First-principles data

According to PBEsol, UCuSb<sub>2</sub>(101) (P4/nmm) (slab thickness = 7.8 Å) has an E<sub>vac</sub> − E<sub>F</sub> of 4.4 eV.
According to r2SCAN, CdSnZn<sub>2</sub>Te<sub>4</sub>(100) (C2/m) (slab thickness = 6.8 Å) has an E<sub>vac</sub> − E<sub>F</sub> of 4.7 eV.